Calculated properties

Crystal	Space group	Case	expt.	Method	Remark	Static εr
Be1 S4 Zn3	P-43m	-	-	DFT-PBEsol	-	8.6
Br3 Cs4 I1	Im-3m	-	-	DFT-PBEsol	-	8.8
N2 Sc1 Y1	P3m1	-	-	DFT-PBEsol	-	16.7
Hg1 Mg2 S1 Se2	I-4m2	-	-	DFT-PBEsol	doubtful	11.3
Li3 Na1 Te2	Pn-3m	-	-	DFT-PBEsol	-	9.7
zinc blende AlAs	-	-	static permittivity 10.06 (300 K)	DFT-PBEsol	-	11.6
Ca3 Ga3 Ge1 H3 Sn2	R3	-	-	DFT-PBEsol	doubtful	26.6
2H-SiC	P63mc	+3% biaxial strain in the (0001) plane, other dimensions held	unstrained SiC (phase not stated): static permittivity 9.7 (298 K)	DFT-PBEsol	-	10.9
Ca1 Li2 O4 Pb1	I-42m	-	-	DFT-PBEsol	-	12.2
alpha-GaN	-	under biaxial strain of +0.8% in the (11-20) plane	unstrained GaN (P63mc): static permittivity 8.9 (300 K)	DFT-PBEsol	-	10.6
YNiSb	F-43m	at 4.5 GPa	-	DFT-PBEsol	-	20.5
BeCdZnTe3	P3m1	-	-	DFT-PBEsol	doubtful	10.9